Computed values

1. ordered Si0.25Ge0.75S2 in P1, no. 1: rVV10 formation energy from the elements -0.50 eV/atom
2. MnTe4Zn3 in P-42m, no. 111: vdW-DF2 (remark: doubtful: it includes the strain energy of another functional's geometry) formation energy from the elements -0.40 eV/atom
3. HgNa2SiTe4 in I-42m, no. 121: MS2 formation energy from the elements -0.40 eV/atom
4. CdHfZn in I4mm, no. 107: OFR2 formation energy from the elements -0.10 eV/atom
5. Au4Ba2GaIn2Zn in C222, no. 21: HSE06 formation energy from the elements -0.53 eV/atom
6. BaHfP2 in R-3m, no. 166: PBEsol formation energy from the elements -1.16 eV/atom
7. Be3Cd2S3Se2 in Imm2, no. 44: PBEsol formation energy from the elements -0.76 eV/atom
8. Cd3Cl3P in Pm, no. 6: BEEF-vdW formation energy from the elements -0.82 eV/atom
9. B4PAsSb2 in R3m: N12 formation energy from the elements 0.15 eV/atom
10. O2P4S2SeTe in Cm, no. 8: PBEsol (remark: doubtful: it includes the strain energy of another functional's geometry) formation energy from the elements -0.40 eV/atom
11. magnesium metasilicate (MgSiO3) in C2/m, no. 12: SCAN (remark: doubtful: it includes the strain energy of another functional's geometry) formation energy from the elements -3.11 eV/atom; vs measured: MgSiO3 (enstatite (orthorhombic), Pbca): formation enthalpy = -1545.6 kJ/mol (298.15 K)
12. ordered Cd0.2Zn0.8Se0.8Te0.2 in Cm, no. 8: MACE-MPA-0 (machine-learned potential) formation energy from the elements -0.65 eV/atom